DFT results

| Crystal | Symmetry | Case | Method | Result | experiment |
|---|---|---|---|---|---|
| Ta | Fm-3m | - | DFT (PBE) | crystallographic density D<sub>x</sub> 15.96 g/cm³; average nearest-neighbour interatomic distance 2.986 Å; a-axis lattice constant 4.223 Å; minimum distance from Ta to any other atom 2.986 Å | Ta (Im-3m): density = 16600 kg/m³ (at STP) |
| ordered TaTiSi<sub>1.5</sub>Ge<sub>0.5</sub> | Pm | - | DFT (PBEsol) | crystallographic density D<sub>x</sub> 8.289 g/cm³; average nearest-neighbour interatomic distance 2.651 Å; a-axis lattice constant 5.098 Å; b lattice parameter 2.913 Å; lattice parameter c 8.291 Å; conventional unit-cell parameter β 90.01 ° | - |
| GeSi<sub>2</sub>O<sub>6</sub> | C222 | - | DFT (PBE) | crystallographic density D<sub>x</sub> 2.784 g/cm³; average nearest-neighbour interatomic distance 1.638 Å; a-axis lattice constant 5.169 Å; b lattice parameter 9.104 Å; lattice parameter c 5.699 Å; ⟨d<sub>NN</sub>⟩ (Ge site, 4-fold coordination) 1.746 Å | - |
| BiCu<sub>2</sub>InO<sub>4</sub> | P2/m | - | DFT (PBE) | crystallographic density D<sub>x</sub> 6.704 g/cm³; average nearest-neighbour interatomic distance 1.952 Å; a-axis lattice constant 6.186 Å; b lattice parameter 3.531 Å; lattice parameter c 6.209 Å; conventional unit-cell parameter β 109.9 ° | - |
| TlMnO<sub>3</sub> | R3c | - | DFT (PBE) | crystallographic density D<sub>x</sub> 8.835 g/cm³; average nearest-neighbour interatomic distance 2.042 Å; a-axis lattice constant 5.464 Å; lattice parameter c 13.40 Å; ⟨d<sub>NN</sub>⟩ (Mn site, 6-fold coordination) 1.989 Å | - |
| anatase-type ZrO<sub>2</sub> | - | - | r2SCAN meta-GGA | crystallographic density D<sub>x</sub> 4.741 g/cm³; average nearest-neighbour interatomic distance 2.074 Å; a-axis lattice constant 4.015 Å; lattice parameter c 10.71 Å; minimum distance from Zr to any other atom 2.074 Å | ZrO2 (monoclinic, P21/c): density = 5.89 g/cm³ (298 K) |
| Heusler Ni<sub>2</sub>MgSn | - | - | DFT (PBE) | crystallographic density D<sub>x</sub> 7.328 g/cm³; average nearest-neighbour interatomic distance 2.676 Å; a-axis lattice constant 6.180 Å; ⟨d<sub>NN</sub>⟩ (Mg site, 8-fold coordination) 2.676 Å | a = 6.1 Å (L2_1) |
| Ta<sub>3</sub>VSe<sub>10</sub> | P-4 | - | DFT (PBEsol) | crystallographic density D<sub>x</sub> 6.487 g/cm³; average nearest-neighbour interatomic distance 2.339 Å; a-axis lattice constant 8.362 Å; lattice parameter c 5.065 Å; mean first-shell distance at the Se site 2.403 Å | - |
| Al<sub>3</sub>B<sub>3</sub>N<sub>5</sub>Sb | Amm2 | - | r2SCAN meta-GGA | crystallographic density D<sub>x</sub> 3.113 g/cm³; average nearest-neighbour interatomic distance 1.649 Å; a-axis lattice constant 5.463 Å; b lattice parameter 2.709 Å; lattice parameter c 22.00 Å; ⟨d<sub>NN</sub>⟩ (Sb site, 3-fold coordination) 2.704 Å | - |
| Mg<sub>6</sub>N<sub>2</sub>PSb | P4/mmm | - | DFT (PBEsol) | crystallographic density D<sub>x</sub> 3.540 g/cm³; average nearest-neighbour interatomic distance 2.282 Å; a-axis lattice constant 4.246 Å; lattice parameter c 8.498 Å; ⟨d<sub>NN</sub>⟩ (Mg site, 2-fold coordination) 2.124 Å | - |
| MnFe<sub>3</sub>Pt<sub>2</sub>Pd<sub>2</sub> | Pmmm | - | DFT (PBEsol) | crystallographic density D<sub>x</sub> 12.67 g/cm³; average nearest-neighbour interatomic distance 2.614 Å; a-axis lattice constant 3.656 Å; b lattice parameter 3.872 Å; lattice parameter c 7.642 Å; ⟨d<sub>NN</sub>⟩ (Pd site, 12-fold coordination) 2.706 Å | - |
| vacancy-ordered double perovskite Cs2TeCl6 | Fm-3m | -2% biaxial strain in the (001) plane | r2SCAN meta-GGA | crystallographic density D<sub>x</sub> 3.485 g/cm³; average nearest-neighbour interatomic distance 2.802 Å; shortest center-to-vertex distance in the Cs coordination polyhedron 3.666 Å; distance from cesium to the furthest atom in its first coordination sphere 3.734 Å; strain component in the direction normal to (001) 1.734 % | unstrained Cs2TeCl6 (K2PtCl6 type, Fm-3m): density = 3.501 g/cm³ (298 K, pycnometry in toluene) |
| HfO2 | P42/nmc | - | r2SCAN meta-GGA | crystallographic density D<sub>x</sub> 10.65 g/cm³; average nearest-neighbour interatomic distance 2.051 Å; a-axis lattice constant 3.561 Å; lattice parameter c 5.174 Å; minimum distance from Hf to any other atom 2.051 Å | HfO2 (phase not stated): density = 10.1 g/cm³ |
| cubic BaTiO3 | Pm-3m | +4.5% uniaxial strain along [001] | DFT (PBEsol) | crystallographic density D<sub>x</sub> 5.994 g/cm³; average nearest-neighbour interatomic distance 2.155 Å; shortest center-to-vertex distance in the Ba coordination polyhedron 2.786 Å; distance from barium to the furthest atom in its first coordination sphere 2.865 Å; average Poisson strain -1.048 % | unstrained BaTiO3 (cubic, Pm-3m): density = 6.02 g/cm³ |
| ordered BaZr<sub>0.5</sub>Hf<sub>0.5</sub>O<sub>3</sub> | P4/mmm | - | DFT (PBE) | crystallographic density D<sub>x</sub> 7.082 g/cm³; average nearest-neighbour interatomic distance 2.278 Å; a-axis lattice constant 4.218 Å; lattice parameter c 8.439 Å; ⟨d<sub>NN</sub>⟩ (Ba site, 12-fold coordination) 2.983 Å | - |
| ReO3-type WO<sub>3</sub> | - | ε<sub>biax</sub> = -2% in the (110) plane | DFT (PBE) | crystallographic density D<sub>x</sub> 7.002 g/cm³; average nearest-neighbour interatomic distance 1.896 Å; shortest center-to-vertex distance in the W coordination polyhedron 1.879 Å; distance from tungsten to the furthest atom in its first coordination sphere 1.913 Å; strain component in the direction normal to (110) 1.552 % | unstrained WO3 (P21/c): density = 7.16 g/cm³ |
| rhombohedral KNbO<sub>3</sub> | R3m | - | DFT (PBEsol) | crystallographic density D<sub>x</sub> 4.659 g/cm³; average nearest-neighbour interatomic distance 2.072 Å; a-axis lattice constant 5.657 Å; lattice parameter c 6.946 Å; minimum distance from Nb to any other atom 1.902 Å | KNbO3 (distorted perovskite, Amm2): density = 4.62 g/cm³ |
| ordered CsGe<sub>0.5</sub>Sn<sub>0.5</sub>I<sub>3</sub> | P4/m | - | DFT (PBEsol) | crystallographic density D<sub>x</sub> 4.733 g/cm³; average nearest-neighbour interatomic distance 3.160 Å; a-axis lattice constant 8.370 Å; lattice parameter c 6.102 Å; ⟨d<sub>NN</sub>⟩ (Ge site, 6-fold coordination) 2.969 Å | - |
| SrTiO<sub>3</sub> | Amm2 | - | DFT (PBE) | crystallographic density D<sub>x</sub> 4.941 g/cm³; average nearest-neighbour interatomic distance 2.062 Å; a-axis lattice constant 3.930 Å; b lattice parameter 5.592 Å; lattice parameter c 5.612 Å; ⟨d<sub>NN</sub>⟩ (Sr site, 12-fold coordination) 2.795 Å | SrTiO3 (Pm-3m): density = 5.1 g/cm³ (synthetic, specific gravity) |
| AgZr<sub>2</sub> | I4/mmm | - | r2SCAN meta-GGA | crystallographic density D<sub>x</sub> 7.545 g/cm³; average nearest-neighbour interatomic distance 3.026 Å; a-axis lattice constant 3.255 Å; lattice parameter c 12.06 Å; ⟨d<sub>NN</sub>⟩ (Ag site, 12-fold coordination) 3.102 Å | a = 3.253 Å (C11b) |
| LaPdInGa | Cmmm | - | DFT (PBEsol) | crystallographic density D<sub>x</sub> 7.918 g/cm³; average nearest-neighbour interatomic distance 2.736 Å; a-axis lattice constant 4.342 Å; b lattice parameter 18.91 Å; lattice parameter c 4.392 Å; ⟨d<sub>NN</sub>⟩ (Pd site, 6-fold coordination) 2.768 Å | - |
| ordered In<sub>0.5</sub>Ga<sub>0.5</sub>As<sub>0.5</sub>Sb<sub>0.5</sub> | Ima2 | - | r2SCAN meta-GGA | crystallographic density D<sub>x</sub> 5.510 g/cm³; average nearest-neighbour interatomic distance 2.587 Å; a-axis lattice constant 8.631 Å; b lattice parameter 8.644 Å; lattice parameter c 12.32 Å | - |
| L12 Pd<sub>3</sub>Fe | - | ε<sub>biax</sub> = +1.2% in the (001) plane | DFT (PBE) | crystallographic density D<sub>x</sub> 10.51 g/cm³; average nearest-neighbour interatomic distance 2.745 Å; shortest center-to-vertex distance in the Fe coordination polyhedron 2.745 Å; distance from iron to the furthest atom in its first coordination sphere 2.782 Å; strain component in the direction normal to (001) -1.503 % | - |
| HfScW<sub>2</sub>Mo<sub>2</sub> | Imm2 | - | DFT (PBEsol) | crystallographic density D<sub>x</sub> 12.21 g/cm³; average nearest-neighbour interatomic distance 2.802 Å; a-axis lattice constant 5.289 Å; b lattice parameter 5.350 Å; lattice parameter c 7.525 Å; ⟨d<sub>NN</sub>⟩ (Sc site, 16-fold coordination) 3.154 Å | - |
| beta-Si<sub>3</sub>N<sub>4</sub> | P6<sub>3</sub>/m | - | DFT (PBE) | crystallographic density D<sub>x</sub> 3.132 g/cm³; average nearest-neighbour interatomic distance 1.745 Å; a-axis lattice constant 7.663 Å; lattice parameter c 2.926 Å; minimum distance from Si to any other atom 1.742 Å | density = 3.2 g/cm³ (ceramic, hot-pressed, >95% Si3N4), a = 7.61, c = 2.91 Å (β) |
| SiC | P-6m2 | - | DFT (PBEsol) | crystallographic density D<sub>x</sub> 3.712 g/cm³; average nearest-neighbour interatomic distance 2.082 Å; a-axis lattice constant 2.847 Å; lattice parameter c 2.556 Å; minimum distance from Si to any other atom 2.082 Å | SiC (phase not stated): density = 3.22 g/cm³ (whisker) |
| Ni4TiAl3 | Im-3m | - | DFT (PBEsol) | crystallographic density D<sub>x</sub> 6.236 g/cm³; average nearest-neighbour interatomic distance 2.505 Å; a-axis lattice constant 5.785 Å; ⟨d<sub>NN</sub>⟩ (Ti site, 8-fold coordination) 2.505 Å | - |
| LiCa<sub>2</sub>Mg | Fm-3m | ε<sub>biax</sub> = -1.5% in the (001) plane | DFT (PBE) | crystallographic density D<sub>x</sub> 1.483 g/cm³; average nearest-neighbour interatomic distance 3.436 Å; shortest center-to-vertex distance in the Li coordination polyhedron 3.436 Å; distance from lithium to the furthest atom in its first coordination sphere 3.436 Å; strain component in the direction normal to (001) 2.289 % | - |
| ordered CsSnCl<sub>2.5</sub>Br<sub>0.5</sub> | Cmmm | - | DFT (PBEsol) | crystallographic density D<sub>x</sub> 3.684 g/cm³; average nearest-neighbour interatomic distance 2.964 Å; a-axis lattice constant 11.01 Å; b lattice parameter 11.31 Å; lattice parameter c 5.506 Å; ⟨d<sub>NN</sub>⟩ (Sn site, 6-fold coordination) 2.779 Å | - |
| CrMoB<sub>4</sub> | P-6m2 | - | DFT (PBE) | crystallographic density D<sub>x</sub> 6.201 g/cm³; average nearest-neighbour interatomic distance 1.898 Å; a-axis lattice constant 2.971 Å; lattice parameter c 13.40 Å; ⟨d<sub>NN</sub>⟩ (Cr site, 10-fold coordination) 2.214 Å | - |
| W<sub>3</sub>NbS<sub>7</sub>Se | P3m1 | - | PBE+D3(BJ) | crystallographic density D<sub>x</sub> 7.321 g/cm³; average nearest-neighbour interatomic distance 2.432 Å; a-axis lattice constant 3.204 Å; lattice parameter c 24.19 Å; ⟨d<sub>NN</sub>⟩ (Nb site, 6-fold coordination) 2.444 Å | - |
| ZrTaSiGe | Pmm2 | - | DFT (PBEsol) | crystallographic density D<sub>x</sub> 9.062 g/cm³; average nearest-neighbour interatomic distance 2.649 Å; a-axis lattice constant 3.760 Å; b lattice parameter 7.493 Å; lattice parameter c 4.850 Å; ⟨d<sub>NN</sub>⟩ (Ta site, 10-fold coordination) 2.844 Å | - |